derived from a search for surface states (r²SCAN+rVV10) predicts that BaPbS2 (space group Amm2) has a semilocal Eg(surface)/Eg(bulk) of 98 %.
derived from a search for surface states (r²SCAN) predicts that InPO4 (space group Pnma) (remark: may differ on a face or cut of like energy) has a semilocal Eg(surface)/Eg(bulk) of 89 %.